Computed values

Q: What does HSE06 give for the (211) surface plane of anti-bixbyite Ca<sub>3</sub>N<sub>2</sub> (top layer half a layer of Ca<sub>2</sub>N<sub>2</sub>, then CaN, from the bulk band edges)?
A: The EA is 1.4 eV.

Task: estimate the r²SCAN result for the (110) surface plane of NbInO<sub>4</sub> [C2/m] (top layer O, then O and In, from the bulk band edges).
Answer: EA 3.4 eV

Task: estimate the HSE06 result for the (210) surface plane of Ga<sub>4</sub>As<sub>3</sub>P [P-43m] (top layer half a layer of As, then 2 Ga, from the bulk band edges).
Answer: EA 3.5 eV

Task: estimate the r²SCAN result for the (010) surface of Ba3Zn6Si4TeO20 [C2/m] (ending in half a plane of O over Ba3TeO4, from the bulk band edges).
Answer: EA 2.0 eV

Task: estimate the r2SCAN+rVV10 result for the (011) surface plane of C<sub>6</sub>H<sub>8</sub>Cl<sub>2</sub>O<sub>4</sub>Pb<sub>2</sub> [P2<sub>1</sub>/c] (top layer Cl, then Cl, half a layer of Pb, H, HO, H<sub>5</sub>O, C, PbH, C<sub>3</sub>O, C, CO and Cl, from the bulk band edges).
Answer: EA 3.2 eV

Q: What does HSE06 give for the (111) surface plane of La<sub>5</sub>Si<sub>3</sub>N<sub>9</sub> [Cmce] (top layer N, then N (out of SiN), Si, half a layer of N, Si (out of SiN), LaN, N, N and La, from the bulk band edges)?
A: The EA is 1.5 eV.

Task: estimate the HSE06 result for the (101) surface plane of GaCu<sub>2</sub>BSe<sub>4</sub> [I-4] (top layer Se, then B, Se and Ga, from the bulk band edges).
Answer: EA 3.7 eV

Task: estimate the r²SCAN result for the (100) surface plane of Ni<sub>2</sub>Ca<sub>3</sub>O<sub>7</sub> [Cmc2<sub>1</sub>] (top layer O, then Ca, from the bulk band edges).
Answer: EA 4.0 eV

Task: estimate the r²SCAN result for the (01-15) surface of GdCuO2 [R-3m] (ending in half a plane of Cu over GdO2, from the bulk band edges).
Answer: EA 1.6 eV

Q: What does HSE06 give for the (110) surface plane of C<sub>16</sub>H<sub>6</sub>O<sub>8</sub>Zn<sub>2</sub> [C2/c] (top layer O, then O and H, from the bulk band edges)?
A: The EA is 2.7 eV.

Task: estimate the r²SCAN result for the (010) surface plane of Ca<sub>2</sub>SiF<sub>8</sub> [C2/m] (top layer 2 F, then Ca<sub>2</sub>SiF<sub>4</sub>, from the bulk band edges).
Answer: EA 0.6 eV

Q: What does r2SCAN+rVV10 give for the (110) surface plane of C<sub>14</sub>H<sub>16</sub>N<sub>2</sub>O<sub>8</sub>Zn [P-1] (top layer H, then 2 H, H (out of 3 H) and C, from the bulk band edges)?
A: The EA is 3.2 eV.

Q: What does r2SCAN+rVV10 give for the (010) surface plane of GaCdAgTe<sub>3</sub> [Cm] (top layer GaCdAgTe3, then GaCdAgTe3, from the bulk band edges)?
A: The EA is 4.6 eV.

Task: estimate the r2SCAN+rVV10 result for the (103) surface plane of SnMgCu<sub>2</sub>Te<sub>4</sub> [I-4] (top layer Te, then Mg, from the bulk band edges).
Answer: EA 4.5 eV

Task: estimate the r²SCAN result for the (21-1) surface plane of Sc<sub>2</sub>O<sub>5</sub>Se [P2<sub>1</sub>/c] (top layer OSe (out of Sc<sub>2</sub>OSe), then O, half a layer of O, half a layer of O, O, 2 O, O, 2 Sc (out of Sc<sub>2</sub>OSe) and Sc<sub>2</sub>OSe, from the bulk band edges).
Answer: EA 2.2 eV

Task: estimate the r2SCAN+rVV10 result for the (001) surface plane of BeH<sub>4</sub>P<sub>2</sub>O<sub>4</sub> [P4<sub>1</sub>2<sub>1</sub>2] (top layer H, then P, from the bulk band edges).
Answer: EA 0.1 eV